DFT results

At the r2SCAN-D4/SMD//B3LYP-D4 level, the aqueous cleavage of the Si-Si bond of SiH(OSiH3)2-SiH3 (a cluster model of silicon's native oxide) by HF with H3O⁺ (3 further explicit waters, etchant at 1 mol/L, its parts already together, associative path) (remark: this method missed its lab check) shows a maximum Gibbs energy rise from the reactants or any minimum to a later transition state at 25 °C of 125.6 kJ/mol and a log10 of the Eyring rate constant per bond (s⁻¹) at 25 °C and 1 M preassociated etchant of -9.2. At the transition-state theory on HSE06-D3(BJ)//r2SCAN+rVV10 level, the reaction (O)2Si(SiCl3)Cl* + H2O → (O)2Si(SiCl3)(OH)* + HCl (co-reactant's ligand exchange; following O-H* + Si2Cl6 → O-Si(SiCl3)Cl2* + HCl and then O-H* + O-Si(SiCl3)Cl2* → (O)2Si(SiCl3)Cl* + HCl; the grafted Si is bonded to two O of the surface; SiCl3 = trichlorosilyl) on a-SiO₂ at a surface coverage of 4.1 OH/nm² (simulation box cross-sectional area: 1.45 nm2) (remark: r2SCAN+rVV10 missed its lab check on barriers; a higher saddle may lie on the way; one patch of a glass that a learned potential made) shows a decadic logarithm of the rate of passage over the barrier (s⁻¹ per empty site) starting from gas at 1 Torr and 100 °C of -3.2, a decadic logarithm of the rate of passage over the barrier (s⁻¹ per empty site) starting from gas at 1 Torr and 200 °C of -2.3, a decadic logarithm of the rate of passage over the barrier (s⁻¹ per empty site) starting from gas at 1 Torr and 300 °C of -1.7, a decadic logarithm of the rate of passage over the barrier (s⁻¹ per empty site) starting from gas at 1 Torr and 400 °C of -1.2, a log10 of the rate constant (s⁻¹) for reaction from the adsorbed state at 100 °C of 0.8 and a log10 of the rate constant (s⁻¹) for reaction from the adsorbed state at 200 °C of 3.0. At the r2SCAN ΔSCF on r2SCAN+rVV10 geometries level, a surface Zr atom (bonded to 6 O, and to N of the adsorbate; 1.4 Å below the adsorbate-free surface's top heavy atom; one of 2 alike) beside intact adsorbed benzotriazole on bare monoclinic-phase ZrO₂ (1̄11) substrate (adsorbed at a surface density of 0.75 × 10¹⁴ per cm²) (remark: its lab check passed, but had no case like this; its calibration, in a metal, may not carry over; less sure for a transition metal in a compound) shows a Zr 3d5/2 BE (vs. E_vac of the adsorbate-free surface, one-point calibration to experiment) of 186.80 eV. According to r2SCAN with half a core hole, an O atom (neighbours Ga at 1.89 Å (which has 4 O), Ga at 1.96 Å (5 O), Ga at 2.17 Å (5 O), Ga at 2.18 Å (5 O)) in amorphous Ga-Zn mixed oxide with a molar Ga-to-Zn ratio of 2:1 (non-defective cell, melt-quench realization 2, spectrum broadened by 1 eV, photon energies calibrated using the experimental ZnO peak) (remark: such values missed their lab check; a learned potential made the glass) has an O K-edge absorption onset at a cross section of 0.25 Mb of 532.76 eV, an absorption-weighted mean photon energy ⟨E⟩ at the O K edge from 528 to 548 eV of 539.03 eV, a location of the 1st of 3 maxima in the O K-edge absorption cross-section of 535.4 eV, an energy of the 2nd of 3 maxima in the oxygen K-edge X-ray absorption spectrum of 541.0 eV and an O K-edge XANES peak position (peak 3 of 3) of 546.0 eV. At the ωB97M-V/SMD//B3LYP-D4 level, aqueous Si-O hydrolysis of low-k OSG (cluster model Si(CH₃)(OH)₂-OSiH₃) (associative pathway in pure water, 4 extra explicit H2O) (remark: this method missed its lab check) shows an electronic energy of the reactant complex relative to the isolated reactants of -48.7 kJ/mol, an electronic energy ΔE of transition state 1 (2 hydrogen transfers and Si–O bond formation) referenced to the free reactants of 36.0 kJ/mol, an electronic energy of the intermediate (IM, adduct) relative to the separated-reactant asymptote of 27.0 kJ/mol, an electronic energy of the second transition state (Si–O bond breaking with hydrogen transfer) with respect to the isolated reactants of 39.2 kJ/mol and a product complex (PC) electronic energy relative to infinitely separated reactants of -33.6 kJ/mol. At the B3LYP-D4/C-PCM level, the second transition state in the aqueous oxidation of the Si-Si bond of Si(NH2)3-SiH3 (a cluster model of silicon-rich nitride) by HO2⁻ (3 further explicit waters, etchant at 1 mol/L, multistep oxidation; at this point: Si-O forms, Si-Si breaks and O-O breaks) shows an internuclear distance of the scissile Si–Si bond to the leaving group of 2.535 Å and a magnitude of the unstable-mode frequency of 336 1/cm. At the r²SCAN level, Ca diffusion by exchange with a vacancy in molybdenum monocarbide (space group P6̄m2) (substitutional on the Mo site, paired with V_Mo) (remark: this method missed its lab check) shows an extrinsic diffusion activation energy (fixed vacancy concentration) of 2.24 eV. According to PBEsol ΔSCF on HSE06 geometries, a Ga atom (bonded to 3 N at 1.97 to 2.10 Å and 1 Ga at 2.67 Å; 1.8 Å from the defect's centre; 6.4 Å into the GaN from the interface at the Ga face (0001) of GaN) at an N vacancy (charge -1; 6.2 Å into the GaN from the interface at the N face (000-1) of GaN) in a stack of pseudomorphic Al₀.₂₅Ga₀.₇₅N layer on a GaN(0001) substrate (remark: atoms' shifts narrowly missed their lab check; one small model of the interface; the alloy is an ordered stand-in) has a ΔEB(Ga 2p) with respect to the mean EB inside the GaN without the defect of -0.78 eV, a gallium 2p chemical shift excluding final-state screening, referred to the average photoemission line inside the GaN without the defect of -0.25 eV and a final-state contribution to the Ga 2p binding-energy shift relative to the mean line inside defect-free GaN of -0.53 eV. According to PBEsol on HSE06 geometries, the vacancy–vacancy complex (Vac_O–Vac_O) in theta-aluminum oxide (space group C2/m) (charge +1, spin 1/2, on the O site with 3 Al at a mean 1.83 Å and the O site with 3 Al at a mean 1.79 Å, about C1 symmetry, nucleus: Al with 2 O at 1.78 to 1.81 Å, with the most spin) (remark: this charge is never the stable one) has a N↑ − N↓ in the atom's Voronoi cell of 0.281 electrons. At the dielectric-dependent r2SCAN hybrid on r2SCAN geometries level, Cu on Al's site at the As core of the 30° Shockley partial in AlAs (space group F-43m) (Burgers vector 1/6⟨112⟩, line along ⟨110⟩, glide plane (111), core structure: glide set, with its core atoms paired along the line, one defect per 16.1 Å of line) (remark: the same calculation in r2SCAN missed its lab check in Si; includes the potential of a charged line, which depends on the cell) shows a segregation energy to the dislocation for charge state -1, sign chosen so that positive means attraction of 0.93 eV. According to HSE06 + one-dimensional multiphonon theory, the C–H complex (C_O–Hᵢ) in β-gallium(III) oxide (space group C2/m) (O sublattice position coordinated by 3 Ga atoms, mean separation 1.91 Å, total spin magnetization 1 μB (charge state +2), 0 μB (charge state +1), metastable state of the +1 defect) (remark: it has rearranged away from the named sites; one charge is never the lowest (negative U); other routes probably dominate; such values missed their lab check badly, and real capture can be far faster) has a direct non-radiative multiphonon capture cross-section for electrons at 300 K, defect initially in charge state +2 of 8.3e-15 cm², a direct non-radiative multiphonon capture cross-section for electrons at 150 K, defect initially in charge state +2 of 1.5e-14 cm², a direct non-radiative multiphonon capture cross-section for electrons at 450 K, defect initially in charge state +2 of 5.7e-15 cm², an electron capture coefficient Cn at 300 K by direct multiphonon capture, initial charge state +2 of 1.9e-07 cm³/s and a thermal activation energy of σn near 300 K, electron capture at q = +2 of -0.02 eV. According to PBEsol, the band of the bend of OH bonded to three La (the 3rd highest in wavenumber of 4 such; 2 modes per cell) at the reacting site before the step O-H* + HfCl4 → O-HfCl3* + HCl on hydroxylated hexagonal La2O3(0001), with 10.0 OH per nm² (1.2 nm² cell) (remark: not checked against measurements; one of several forms of this termination; rough, from few k-points) has an infrared intensity per cell, sum of the two in-plane polarizations of 270 km/mol. At the r²SCAN level, an O atom (bonded to 3 In and 1 Zn; 3.98 Å from the defect) at interstitial H (charge +1; as a hydroxyl; nearest metals In at 2.5 Å, In at 2.6 Å, In at 2.7 Å, Ga at 2.7 Å and Zn at 3.0 Å) in amorphous multicomponent oxide with In, Ga and Zn cations in a mole ratio of 5:1:6 (remark: not checked against measurements; a learned potential made the glass; without the cell's charged background, about 0.2 eV higher per unit of positive charge; with the core hole its sign may differ) shows an initial-state O 1s core-level shift (CLS) from the mean O binding energy in the defect-free film of 0.04 eV and an initial-state O 1s core-level shift (CLS) from the same atom's binding energy in the pristine structure of -0.11 eV. According to ωB97M-V//r2SCAN+rVV10, the reaction OH* + H2S → SH* + H2O (surface group's replacement) on hydroxylated wurtzite ZnO(0001) with 5.6 bridging OH/nm² (slab model with a 1.08 nm² lateral cell) (remark: not checked against measurements; other bonds change too; the polar slab has an unscreened field; the product isn't quite the equation's) has an E_rxn (separated products vs. separated reactants) of -0.68 eV and a ΔE_des of the gaseous product of 0.96 eV. According to PBEsol on rescaled r2SCAN geometries, an extra C atom in amorphous W36Si14N50 (mean over cells, without zero-point energy) (remark: not checked against measurements; a cell of the glass isn't fully settled; a most stable site has a host atom moved to another place, and a lower one may have been missed; the glass itself settled at a site, which makes this unsure; a learned potential made the glass) has an Es at the most stable site per atom (diamond reference) of 0.07 eV. At the harmonic transition-state theory on rev-vdW-DF2 level, the surface reaction NbF₅_ad → NbF₄_ad + F_ad on Si-terminated NbSi₂(101̄2) in the presence of 9.8 coadsorbed H per nm² (slab area 1.53 × 10⁻¹⁴ cm² per cell) (remark: this method missed its lab check on clean surfaces' barriers; it may split as it lands; the layer rearranges into a higher form than its reference, and a lower one may exist; may be too fast, as any rise to the separated fragments isn't counted) shows a log10 of the forward rate constant in s⁻¹ at 200 °C of 7.0, a log10 of the forward rate constant in s⁻¹ at 300 °C of 7.8 and a log10 of the forward rate constant in s⁻¹ at 400 °C of 8.3.